Calculations on ScZr4In5 (P4/mmm) with r2SCAN meta-GGA yield a lattice constant a of 3.150 Å, a lattice constant c of 22.13 Å, a density of 7.442 g/cm³, a mean distance to the nearest neighbour of 3.134 Å and a shortest distance between two atoms of 3.128 Å.
Calculations on Sr2Au (Pnnm) with r²SCAN+SOC yield a density of states within about 0.2 eV of the Fermi level of 0.599 states/eV per atom.
With HSE06 hybrid DFT, we obtain for lacunar spinel V4AlS8 (F-43m) a density of states within about 0.4 eV of the Fermi level of 0.472 states/eV per atom.
With HISS+SOC, we obtain for a Na2TlPO4(100) slab (I-42m) (thickness t = 8.4 Å) an ionization potential of 6.97 eV.